1. transition state for P diffusion into Pd(111), P at 1.7 at./nm², between its strongest binding sites on the surface and within 2.15 Å below it: rev-vdW-DF2 maximum host-atom displacement 1.69 Å, lattice distortion energy of the host 1.98 eV
2. N adsorbed on Mo(111), weakest-bound of 3 N_ads per cell (5.8 nm⁻²), lowest-energy site, the rest coadsorbed: rev-vdW-DF2 largest atomic displacement in the host lattice caused by all the cell's nitrogen atoms together 0.21 Å, energy cost of the host-lattice distortion caused by all N atoms in the cell together 0.62 eV
3. saddle point for N migration into the Si/Ti-terminated (210) surface of TiSi, axes b < c < a, the most weakly bound atom of an adsorbed layer of 5.1 N atoms/nm² (5 per cell), with the others left on the surface, between its most stable site on the surface and that up to 2.15 Å deep: rev-vdW-DF2 largest atomic displacement in the host lattice caused by all the cell's nitrogen atoms together 0.40 Å, energy cost of the host-lattice distortion caused by all N atoms in the cell together 1.95 eV
4. TiSi₂(131) (C54 structure) with mixed Si/Ti termination and subsurface interstitial H, axes a < b < c, the most weakly bound atom of an adsorbed layer of 9.5 H atoms/nm² (7 per cell), with the others left on the surface, most stable site 2.15 to 4.3 Å deep: rev-vdW-DF2 largest atomic displacement in the host lattice caused by all the cell's hydrogen atoms together 0.33 Å, energy cost of the host-lattice distortion caused by all H atoms in the cell together 0.84 eV